DFT-r2SCAN gives K2Cu3US5 [Cmcm] an RMS atomic displacement (K, a axis, 298 K) of 0.132 Å, a root-mean-square displacement of potassium atoms along b at 298 K of 0.128 Å, a u_rms,∥c(K, 298 K) of 0.151 Å, an RMS atomic displacement (Cu, a axis, 298 K) of 0.112 Å, a root-mean-square displacement of copper atoms along b at 298 K of 0.135 Å and a u_rms,∥c(Cu, 298 K) of 0.117 Å.